Calculated properties

r2SCAN+rVV10 run on KPtSb (space group P63/mmc), (11-22) surface finished: surface energy per unit area = 0.48 J m-2
r2SCAN+rVV10 run on (0001)-oriented InGeSbO6 surface (space group P312), another termination (remark: may be polar) finished: surface energy per unit area = 2.69 J m-2
r2SCAN+rVV10 run on Ba2Ge (space group Pnma), (011) surface finished: surface energy per unit area = 0.60 J m-2
r2SCAN+D4 run on (001)-oriented titanium nitride fluoride surface (space group Pmmn) finished: surface energy per unit area = 0.17 J m-2
DFT (PBE) run on (01-12)-oriented La2Ir3Al surface (space group R-3m), another termination finished: surface energy per unit area = 1.24 J m-2
r2SCAN meta-GGA run on CaPdAs (space group P63/mmc), (10-12) surface finished: surface energy per unit area = 0.84 J m-2
r2SCAN meta-GGA run on (321)-oriented Ir3Ge7-type molybdenum antimonide surface finished: surface energy per unit area = 1.05 J m-2
r2SCAN+rVV10 run on (01-1)-oriented Ce(NH2)N surface (space group P-1) finished: surface energy per unit area = 0.78 J m-2